* a free-standing (101) film of 8 cation layers cut from monoclinic (P21/c) Hf0.5Zr0.5O2, Hf and Zr in alternate planes, with 2 H2O taken up on each face per 41 Å² cell: r²SCAN+rVV10 (remark: not checked against measurements) effective coordination number in cation layer 1 from the surface, averaged over both faces 5.8, effective coordination number in cation layer 2 from the surface, averaged over both faces 6.7, effective coordination number in cation layer 3 from the surface, averaged over both faces 6.6, effective coordination number in cation layer 4 from the surface, averaged over both faces 6.7